Simulation summary

- GaF3(01-12) slab at its fivefold-coordinated site, reaction Ga* + PEt3(g) → Ga(PEt3)* at a top Ga atom (originally bonded to 5 F), in-plane supercell area: 2.01 nm2: HSE06-D3(BJ)//r2SCAN+rVV10 (remark: not checked against measurements; a state may be metastable) reaction energy of the ligand uptake step -2.44 eV
- gaseous SnMe3(SiCl3), name: trimethyl(trichlorosilyl)tin: binary-encounter-Bethe (BEB) theory on G0W0 levels//ωB97X-D3(BJ) (remark: not checked against measurements) rate coefficient for ionization by electron impact (Maxwell–Boltzmann distribution, k_BT_e = 2 eV) 6.1e-16 m³/s, rate coefficient for ionization by electron impact (Maxwell–Boltzmann distribution, k_BT_e = 3 eV) 5.4e-15 m³/s, rate coefficient for ionization by electron impact (Maxwell–Boltzmann distribution, k_BT_e = 5 eV) 3.7e-14 m³/s, rate coefficient for ionization by electron impact (Maxwell–Boltzmann distribution, k_BT_e = 10 eV) 2e-13 m³/s
- an O vacancy with added 2 H near the interface of SiO2 on the polar faces of Al0.25Ga0.75N, 1.0 Å into the amorphous SiO2 from interface 1, the metal face, (0001), of Al0.25Ga0.75N against SiO2: TASK (remark: one site in one model; shallow levels aren't counted; the passivant doesn't stay bonded at the defect; includes a wider rearrangement of the stack) stable charge state q at E_F = E_V (Al0.25Ga0.75N) 4 e, stable charge state at the CBM of Al0.25Ga0.75N 0.00 e
- SiBr3I/C54-TiSi2(131) (Si/Ti-terminated, axis convention a < b < c): r2SCAN+rVV10//rev-vdW-DF2 (remark: the same calculation in rev-vdW-DF2 missed its lab check; an adsorbate has partly split; some starts fell apart, so it may be short-lived) adsorption energy E_ads (negative = bound) -2.40 eV, formation energy relative to HBr(g), SiH4(g), HI(g) and H2(g) -5.42 eV
- polar orthorhombic hafnium oxide [#29], substitutional W on the Hf site (W_Hf), charge -3, spin 1/2, about C1 symmetry, nucleus: O with 3 Hf at 2.03 to 2.15 Å, 3.11 Å from the atom with the most spin: r2SCAN on HSE06 geometries (remark: the electron may be partly the host's own; in a test radical the isotropic part was over 25% off the all-electron value) ¹⁷O isotropic hyperfine coupling constant -16.0 MHz, uniaxial hyperfine constant b of the oxygen-17 nucleus (A∥ = a + 2b) -3.61 MHz
- splitting of adsorbed SiClF3 into adsorbed SiF3 and one chlorine adatom on the silicon-terminated (210) face of HfSi (axis lengths b < c < a): harmonic transition-state theory on rev-vdW-DF2 (remark: this method missed its lab check on barriers) log10(k_f/s⁻¹) at 200 °C 10.5, log10(k_f/s⁻¹) at 300 °C 10.8, log10(k_f/s⁻¹) at 400 °C 11.0, 300 °C reverse rate constant per site at unit coverages, log10(k/s⁻¹) -1.9, log10 of the reaction probability per gas-surface collision at 300 °C -1.7
- rupture of the Si–N linkage upon HF2⁻ attack on Si(NHSiH3)(OH)2–NHSiH3 (a molecular model of silicon nitride) in aqueous media, 3 additional H2O treated explicitly, etchant at 1 mol dm⁻³, associative route as a second alternative to the lowest found: ωB97M-V/C-PCM//B3LYP-D4 (remark: this method missed its lab check; ωB97M-V's Si-N barriers are far below those from measured etch rates) Gibbs free energy of activation ΔG‡ at 25 °C for the greatest climb from the reactants or any previously reached minimum 57.6 kJ/mol
- ordered Hf0.5Zr0.5O2 [#4], substitutional Be on the Hf site (Be_Hf), ordered alloy: HSE06 (remark: the host's gap may be too narrow) (0/2−) charge transition level above the VBM 1.60 eV, (0/2−) charge transition level below the CBM 4.13 eV
- one excess H₂O, molecular or hydrolysed into two hydroxyls, in a-GaZnO (Ga:Zn = 5:1), at a site beside a void where it rests at charge 0 as a whole molecule, with O bonded to Ga at 2.14 Å: HSE06 (relaxed in HSE06) (remark: a learned potential made the glass; not checked against measurements, and a related check on crystals missed; one site in one model) energy of the hydroxyl pair with respect to the undissociated molecule 0.09 eV
- bare Ge(100) p(2×2) surface with tilted dimers, C atom (bonded to 2 O and C) of intact adsorbed EtCOOH, adsorption density 0.78 nm⁻²: r2SCAN ΔSCF on r2SCAN+rVV10 geometries (remark: not checked against measurements) initial-state part of the C 1s shift (relative to C bonded to 2 O and C in gaseous EtCOOH) 1.89 eV
- amorphous In-Ga-Zn oxide (In:Ga:Zn = 1:3:6), Zn atom (bonded to 4 O; 3.28 Å from the defect) at an O vacancy (charge +2; the missing O was bonded to 2 Ga and 2 Zn; nearest metals Zn at 2.1 Å, Ga at 2.5 Å, Zn at 2.5 Å, Ga at 3.3 Å and Ga at 3.3 Å): HSE06 on r2SCAN geometries (remark: such values missed their lab check; a learned potential made the glass; includes a lasting rearrangement of the glass) zinc-67 quadrupolar coupling C_Q 25.9 MHz
- AuAl2 (purple plague) [#225], substitutional Mo on the Au site (Mo_Au): RPBE on r2SCAN geometries (remark: not checked against measurements) Mo impurity formation energy, referenced to bulk Mo and bulk Au 2.74 eV